With ωB97M-V//ωB97X-D3(BJ), we obtain for gaseous GaMe2(dmae) (name: (2-dimethylaminoethoxo)dimethylgallium) (remark: not checked against measurements) a vertical ionization potential of 8.39 eV and an adiabatic ionisation energy of 7.98 eV.
With PBE0-D3(BJ)//ωB97X-D3(BJ), we obtain for gaseous SiMeF3 (name: trifluoro(methyl)silane) (remark: not checked against measurements) a vertical ionization potential of 12.90 eV and an adiabatic ionisation energy of 11.58 eV.
Calculations on gaseous TiOCl2 (name: dichlorooxotitanium) with r²SCAN-D4//ωB97X-D3(BJ) (remark: not checked against measurements) yield a vertical ionization potential of 11.15 eV, an adiabatic ionisation energy of 10.90 eV, a vertical first electron affinity of 2.14 eV, an EA_adiab of 2.42 eV and a VDE (anion) of 2.66 eV.
Calculations on gaseous Zr(OMe) (name: methoxozirconium) with CCSD(T)//ωB97X-D3(BJ) (remark: not checked against measurements) yield a vertical ionization potential of 6.17 eV, an adiabatic ionisation energy of 6.13 eV, a vertical first electron affinity of 0.22 eV, an EA_adiab of 0.33 eV and a VDE (anion) of 0.45 eV.
With ωB97M-V//ωB97X-D3(BJ), we obtain for gaseous n-Si4H10 (name: tetrasilane) a vertical ionization potential of 9.74 eV, an adiabatic ionisation energy of 8.75 eV and an EA_adiab of 0.12 eV.
With ωB97M-V//ωB97X-D3(BJ), we obtain for gaseous Ti(OMe)4(OH2) (name: aquatetramethoxotitanium) (remark: not checked against measurements) a vertical ionization potential of 9.55 eV, an adiabatic ionisation energy of 8.36 eV, an adiabatic electron affinity EA_ad (anion fragments into a weakly bound complex) of 0.68 eV and a VDE of the anion (dissociated into weakly bound fragments) of 1.78 eV.
With r²SCAN-D4//ωB97X-D3(BJ), we obtain for gaseous W(CO)(NO) (name: carbonyl(nitrosyl)tungsten) (remark: not checked against measurements) a vertical ionization potential of 7.55 eV, a vertical first electron affinity of 1.69 eV, an EA_adiab of 1.77 eV and a VDE (anion) of 1.77 eV.
Calculations on gaseous InMe3(NH3) (name: amminetrimethylindium) with CCSD(T)//ωB97X-D3(BJ) (remark: not checked against measurements) yield a vertical ionization potential of 8.50 eV and an adiabatic ionisation energy of 7.52 eV.
Calculations on gaseous GeH2(OMe) (name: dihydrido(methoxo)germanium) with CCSD(T)//ωB97X-D3(BJ) (remark: not checked against measurements) yield a vertical ionization potential of 8.23 eV, an adiabatic ionisation energy of 7.23 eV, a vertical first electron affinity of 1.07 eV, an EA_adiab of 1.84 eV and a VDE (anion) of 2.58 eV.
Calculations on gaseous Rh(NMe2)3 (name: tris(dimethylamido)rhodium) with PBE0-D3(BJ)//ωB97X-D3(BJ) (remark: not checked against measurements) yield a vertical ionization potential of 6.59 eV, an EA_adiab of 0.50 eV and a VDE (anion) of 1.46 eV.
Calculations on gaseous YH(NHMe)2 (name: hydridobis(methylamido)yttrium) with CCSD(T)//ωB97X-D3(BJ) (remark: not checked against measurements) yield a vertical ionization potential of 8.37 eV, an adiabatic ionisation energy of 7.73 eV, an EA_adiab of 0.48 eV and a VDE (anion) of 0.74 eV.
Calculations on gaseous BHMe (name: hydrido(methyl)boron) with ωB97M-V//ωB97X-D3(BJ) (remark: not checked against measurements) yield a vertical ionization potential of 7.88 eV, an EA_adiab of 0.05 eV and a VDE (anion) of 0.32 eV.
Calculations on gaseous BeI2 (name: beryllium diiodide) with ωB97M-V//ωB97X-D3(BJ) (remark: not checked against measurements) yield a vertical ionization potential of 9.88 eV, an adiabatic ionisation energy of 9.83 eV, an EA_adiab of 0.60 eV and a VDE (anion) of 1.55 eV.
With B2GP-PLYP-D3(BJ)//ωB97X-D3(BJ), we obtain for gaseous In(allyl)3 (name: tris(allyl)indium) (remark: not checked against measurements) a vertical ionization potential of 7.69 eV, an adiabatic ionisation energy of 6.99 eV, a vertical first electron affinity of 0.11 eV, an EA_adiab of 0.97 eV and a VDE (anion) of 1.47 eV.
Calculations on gaseous HfH3Cl (name: chlorotrihydridohafnium) with r²SCAN-D4//ωB97X-D3(BJ) (remark: not checked against measurements) yield a vertical ionization potential of 10.69 eV, a first adiabatic ionization energy (cation relaxes to a rearranged structure) of 8.89 eV, a vertical first electron affinity of 0.57 eV, an EA_adiab of 0.75 eV and a VDE (anion) of 1.31 eV.
Calculations on gaseous BCl2(O2CH) (name: dichloro(formato)borane) with ωB97M-V//ωB97X-D3(BJ) (remark: not checked against measurements) yield a vertical ionization potential of 11.50 eV, an adiabatic ionisation energy of 10.56 eV, an EA_adiab of 0.80 eV and a VDE (anion) of 2.65 eV.
With ωB97M-V//ωB97X-D3(BJ), we obtain for gaseous WCl5(OMe2) (name: pentachloro(dimethyl ether)tungsten) (remark: not checked against measurements; far from the other functionals) a vertical ionization potential of 8.47 eV, an adiabatic ionisation energy of 8.27 eV, an EA_adiab of 3.38 eV and a VDE (anion) of 3.59 eV.
With ωB97M-V//ωB97X-D3(BJ), we obtain for gaseous SbHMe2 (name: hydridodimethylantimony) (remark: not checked against measurements) a vertical ionization potential of 8.73 eV and an adiabatic ionisation energy of 8.22 eV.
With r²SCAN-D4//ωB97X-D3(BJ), we obtain for gaseous NbBr2 (name: niobium dibromide) (remark: not checked against measurements) a vertical ionization potential of 8.31 eV, an adiabatic ionisation energy of 7.82 eV and a vertical first electron affinity of 1.43 eV.
With B2GP-PLYP-D3(BJ)//ωB97X-D3(BJ), we obtain for gaseous PtF3 (name: platinum trifluoride) (remark: not checked against measurements) a vertical ionization potential of 11.82 eV, a vertical first electron affinity of 3.58 eV, an EA_adiab of 3.87 eV and a VDE (anion) of 4.22 eV.
With B2GP-PLYP-D3(BJ)//ωB97X-D3(BJ), we obtain for gaseous ZnCl(StBu) (name: (tert-butanethiolato)chlorozinc) (remark: not checked against measurements) a vertical ionization potential of 8.94 eV, an adiabatic ionisation energy of 8.78 eV, an EA_adiab of 0.80 eV and a VDE (anion) of 1.90 eV.
Calculations on gaseous ScFCl2 (name: dichlorofluoroscandium) with ωB97M-V//ωB97X-D3(BJ) (remark: not checked against measurements) yield a vertical ionization potential of 11.83 eV, an adiabatic ionisation energy of 10.90 eV, a vertical first electron affinity of 1.32 eV, an EA_adiab of 1.60 eV and a VDE (anion) of 1.86 eV.
With B2GP-PLYP-D3(BJ)//ωB97X-D3(BJ), we obtain for gaseous SiCl3I (name: trichloroiodosilane) a vertical ionization potential of 10.12 eV and an adiabatic ionisation energy of 9.73 eV.
With r²SCAN-D4//ωB97X-D3(BJ), we obtain for gaseous InF3(NCMe) (name: (acetonitrile)trifluoroindium) (remark: not checked against measurements) a vertical ionization potential of 11.44 eV, an adiabatic ionisation energy of 10.92 eV, a vertical first electron affinity of 0.36 eV, an adiabatic electron affinity EA_ad (anion fragments into a weakly bound complex) of 2.06 eV and a VDE of the anion (dissociated into weakly bound fragments) of 4.23 eV.